Simulation summary

| Crystal | Case | Method | Remark | Result |
|---|---|---|---|---|
| Mg at the Ru(0001)/Ta-terminated WC-type TaN(0001) coincidence interface | one solute atom per 1.01 nm², matched at 16:13 surface cells, rotated by 13.9°, TaN strained by 2.2% and 2.2% | RPBE | the same calculation in r2SCAN missed its lab check; an idealized interface, with no sites tried inside the TaN; the conductor would break within itself first | Rice-Wang embrittlement energy per solute atom, signed negative for embrittlers and positive for cohesion enhancers, solute ending up on the Ru fracture surface -1.24 eV |
| Co-for-Si substitution at the Σ11 (113)[1-10] symmetric tilt grain boundary in cubic fluorite-type NiSi2 | one solute atom per 0.72 nm² | RPBE | not checked against measurements; the cut leaves faces that lie above the crystal's plain ones | effect of solute on work of separation, per solute atom, Rice-Wang (positive = cohesion-enhancing, negative = embrittling), without solute rearrangement to other surface sites 1.34 eV |
| zinc at the coincidence-lattice interface of copper (111) with the (0001) face of β-phase Si3N4 | one solute atom per 0.50 nm², matched at 9:1 surface cells, rotated by 0°, Si3N4 strained by -0.3% and -0.3% | GGA-PBEsol | the same calculation in r2SCAN missed its lab check; an idealized interface, with no sites tried inside the Si3N4; the fracture surfaces are metastable; the conductor would break within itself first; holds only for this coverage, as the guest rebuilds the face; includes a transfer of charge that parted faces wouldn't have | ΔW_sep per solute atom (Rice-Wang), solute on the Si3N4 fracture surface, negative for embrittlement -0.81 eV |
| W substitution for Si at the (114)[1-10] symmetric tilt GB in C11b-type MoSi2 | one solute atom per 0.81 nm² | RPBE | not checked against measurements; the fracture surfaces are metastable | Rice-Wang change in cleavage work per impurity atom (negative when embrittling), impurity at its minimum-energy site on either cleaved surface 0.51 eV |
| Re segregated at the Σ5 (310)[001] symmetric tilt grain boundary in bcc W | one solute atom per 0.79 nm² | r²SCAN | only its sign was checked against measurements | Rice-Wang change in cleavage work per impurity atom (negative when embrittling), impurity at its minimum-energy site on either cleaved surface 0.10 eV; solute-induced change in work of separation, with the solute at its most stable site on either fracture surface 0.02 J m-2 |
| Ti substituting for W at the tetragonal WSi2(110)/Ta-terminated WC-type TaN(0001) coincidence interface | one solute atom per 0.71 nm², matched at 4:9 surface cells, rotated by 0.2°, TaN strained by 3.1% and 2.3% | r²SCAN | this method missed its lab check; an idealized interface, with no sites tried inside the TaN; the host has moments that may be an artifact; the conductor would break within itself first | ΔW_sep per solute atom (Rice-Wang), solute on the TaN fracture surface, negative for embrittlement 1.08 eV; change in ideal work of separation per unit area on solute segregation, solute remaining on the TaN surface 0.24 J m-2 |
| cobalt substituted for nickel at the (111) twin boundary in MnP-structured NiSi | one solute atom per 1.14 nm² | RPBE | not checked against measurements; the cut leaves faces that lie above the crystal's plain ones | Rice-Wang change in cleavage work per impurity atom (negative when embrittling), impurity at its minimum-energy site on either cleaved surface 0.07 eV |
| Ti substituted for Si at the Σ3 (112)[1-10] STGB in cubic fluorite-type CoSi2 | one solute atom per 1.04 nm² | RPBE | not checked against measurements; the fracture surfaces are metastable | Rice-Wang change in cleavage work per impurity atom (negative when embrittling), impurity at its minimum-energy site on either cleaved surface -0.46 eV |
| Mn at the coincidence interface of Rh(111) with N-terminated TiN(111) | one solute atom per 1.00 nm², matched at 16:13 surface cells, rotated by 13.9°, TiN strained by -0.4% and -0.4% | GGA-PBEsol | the same calculation in r2SCAN missed its lab check; an idealized interface, with no sites tried inside the TiN | ΔW_sep per solute atom (Rice-Wang), solute on the TiN fracture surface, negative for embrittlement -0.20 eV |
| Pd at the Σ5 (001) twist grain boundary in bcc Mo | one solute atom per 0.99 nm² | GGA-PBEsol | only its sign in r2SCAN was checked against measurements | effect of solute on work of separation, per solute atom, Rice-Wang (positive = cohesion-enhancing, negative = embrittling), without solute rearrangement to other surface sites -0.96 eV |
| Ta at the Mo(110)/Ti(0001) coincidence interface | one solute atom per 1.05 nm², matched at 15:14 surface cells, rotated by 0.4°, Ti strained by 1.4% and -0.6% | r²SCAN | this method missed its lab check; an idealized interface, with no sites tried inside the Ti; the partner has distorted; the host has moments that may be an artifact | Rice-Wang embrittlement energy per solute atom, signed negative for embrittlers and positive for cohesion enhancers, solute ending up on the Mo fracture surface -0.10 eV; segregation-induced change in ideal work of fracture per unit area, solute ending up on the Mo fracture surface -0.02 J m-2 |
| interfacial Be in the Cu(111)/bcc-Ta(110) coincidence-lattice supercell | one solute atom per 0.78 nm², matched at 14:10 surface cells, rotated by 10.2°, Ta strained by 3.1% and -2.7% | r²SCAN | this method missed its lab check; an idealized interface, with no sites tried inside the Ta; the conductor would break within itself first | Rice-Wang embrittlement energy per solute atom, signed negative for embrittlers and positive for cohesion enhancers, solute ending up on the Ta fracture surface 0.87 eV; segregation-induced change in ideal work of fracture per unit area, solute ending up on the Ta fracture surface 0.18 J m-2 |